Calculated properties

C7H6N4Zn [C2/c] was studied in HSE, where its electronic dielectric constant equals 2.48, its refr. index equals 1.57, its optical birefringence equals 0.141, its reflectance in the transparent region below the gap equals 0.050 and its electronic dipole polarizability equals 16.6 Å³ per formula unit.
Within r²SCAN, RbSmO2 [R-3m] (at 600 K) is found to have an intragranular κ_lat along the a axis (grain size 100 nm) of 3.1 W m⁻¹ K⁻¹, a lattice thermal conductivity along the b axis within a single 100 nm grain of 3.1 W m⁻¹ K⁻¹ and a lattice thermal conductivity along the c axis within a single 100 nm grain of 1.4 W m⁻¹ K⁻¹.